| formula | space group | theory | static dielectric constant |
|---|---|---|---|
| LaMnSbO | P4/nmm | r²SCAN and HSE06 | 20.2 |
| phenakite-type dilithium tetrafluoroberyllate | - | r2SCAN meta-GGA | 4.0 |
| triclinic Bi3SbO7 | P-1, #2 | r2SCAN meta-GGA | 37.5 |
| monoclinic Na3Co2SbO6 | C2/m, #12 | r²SCAN+U and HSE06 | 8.6 |